Within DFT (r2SCAN), a carbon substitutional on oxygen next to a strontium substitutional on zirconium in monoclinic zirconium(IV) oxide (q = +2, 3-coordinate O site, point group C1) (remark: the structure may be metastable in r2SCAN) is found to have a mean separation of the defect's carbon atom from 2 neighbouring oxygen atoms of 1.310 Å and a total magnetic moment (spin contribution) of 0 μB.